Calculated properties

Sc4AuGeC2 (space group P-6m2); DFT (r2SCAN); reflectivity for light of wavelength 450 nm 51 %; reflectivity for light of wavelength 550 nm 56 %; reflectivity for light of wavelength 633 nm 53 %; reflectivity for light of wavelength 650 nm 52 %